[DD-r2SCAN] monoclinic HfO2 (P21/c), N on O's site next to a vacancy of O, on the O site with 4 Hf neighbours at a mean 2.20 Å and the O site with 3 Hf neighbours at a mean 2.08 Å, net spin 1 μB at charge +2 and 0 μB at charge +1, in a metastable form at charge +2 (remark: one charge is never the lowest (negative U)): offset ΔQ of the potential energy curve minima for charge states +2 and +1 = 3.70 amu^½ Å, peak atomic displacement for the +2/+1 charge-state pair = 0.15 angstrom
[DD-r2SCAN] monoclinic Ga2O3, substitutional potassium impurity at the gallium site, Ga sublattice position coordinated by 4 O atoms, mean separation 1.84 Å, total spin magnetization 4 μB (charge state +2), 3 μB (charge state +1), metastable state of the +1 defect (remark: the same atoms are lower as another defect; the spin is unsure): offset ΔQ of the potential energy curve minima for charge states +2 and +1 = 2.62 amu^½ Å, peak atomic displacement for the +2/+1 charge-state pair = 0.14 angstrom
[HSE06] cubic diamond (C), beryllium-vacancy complex, total magnetization (μB): 1 for q = -1, 2 for q = -2: offset ΔQ of the potential energy curve minima for charge states -1 and -2 = 0.54 amu^½ Å, peak atomic displacement for the -1/-2 charge-state pair = 0.14 angstrom
[HISS] α-GaN, complex of a substitutional boron impurity at the gallium site and a substitutional calcium impurity at the gallium site, total magnetization (μB): 2 for q = +1, 1 for q = 0 (remark: the same atoms are lower as another defect): offset ΔQ of the potential energy curve minima for charge states +1 and 0 = 1.99 amu^½ Å, peak atomic displacement for the +1/0 charge-state pair = 0.14 angstrom